CuNi2O4 (space group No. 227); r2SCAN; mass density 6.09 g cm⁻³; formation energy with respect to competing phases -15 meV atom⁻¹; energy of cohesion 4.51 eV/atom; DOS at E_F 0.62 per eV per atom
TlF3 (thallium trifluoride) (space group No. 62); r2SCAN; mass density 8.66 g cm⁻³; formation energy with respect to competing phases -223 meV atom⁻¹; energy of cohesion 3.19 eV/atom; vs observed: density = 8.65 g/cm³ (298 K)
RbVF6 (space group No. 225); PBE; mass density 2.06 g cm⁻³; formation energy with respect to competing phases -167 meV atom⁻¹; energy of cohesion 4.51 eV/atom
LaRuP (space group No. 129); r2SCAN; mass density 6.69 g cm⁻³; formation energy with respect to competing phases 104 meV atom⁻¹; energy of cohesion 5.65 eV/atom; DOS at E_F 0.17 per eV per atom
Rb2CuCl4 (rubidium tetrachlorocuprate) (space group No. 64); r2SCAN+rVV10; mass density 3.24 g cm⁻³; formation energy with respect to competing phases -4 meV atom⁻¹; energy of cohesion 3.27 eV/atom
PbBrF (lead bromofluoride) (space group No. 62); r2SCAN; mass density 7.16 g cm⁻³; energy of cohesion 3.51 eV/atom
BaLu2ZnO5 (space group No. 44); r2SCAN; mass density 8.68 g cm⁻³; formation energy with respect to competing phases 39 meV atom⁻¹; energy of cohesion 6.04 eV/atom
KUF4 (space group No. 62); r2SCAN; mass density 6.23 g cm⁻³; formation energy with respect to competing phases -48 meV atom⁻¹; energy of cohesion 5.34 eV/atom
Ca3BiBO3 (space group No. 194); PBE; mass density 4.23 g cm⁻³; formation energy with respect to competing phases -25 meV atom⁻¹; energy of cohesion 5.29 eV/atom
Y2In3Pb3 (space group No. 47); r2SCAN; mass density 8.89 g cm⁻³; formation energy with respect to competing phases 18 meV atom⁻¹; energy of cohesion 3.42 eV/atom; DOS at E_F 0.42 per eV per atom
Li2ZnGe (space group No. 194); r2SCAN; mass density 3.90 g cm⁻³; formation energy with respect to competing phases -53 meV atom⁻¹; energy of cohesion 2.51 eV/atom; DOS at E_F 0.08 per eV per atom; vs observed: Li2ZnGe (low-temperature β, Li2ZnSi type, P-3m1): density = 3.77 g/cm³ (X-ray density, X-ray diffraction)
La2PdCuGe6 (space group No. 99); PBEsol; mass density 7.55 g cm⁻³; DOS at E_F 0.28 per eV per atom
ZrNi2Si2 (space group No. 139); r2SCAN; mass density 6.48 g cm⁻³; formation energy with respect to competing phases -43 meV atom⁻¹; energy of cohesion 5.71 eV/atom; DOS at E_F 0.51 per eV per atom
LiBePO4 (space group I-4); r2SCAN; mass density 2.67 g cm⁻³; formation energy with respect to competing phases 23 meV atom⁻¹; energy of cohesion 5.55 eV/atom
Zn3Al (space group No. 166); r2SCAN; mass density 6.26 g cm⁻³; formation energy with respect to competing phases 26 meV atom⁻¹; energy of cohesion 1.98 eV/atom; DOS at E_F 0.26 per eV per atom
Hg6Ge3Se11 (space group P1); r2SCAN; mass density 6.63 g cm⁻³; formation energy with respect to competing phases 43 meV atom⁻¹; energy of cohesion 2.35 eV/atom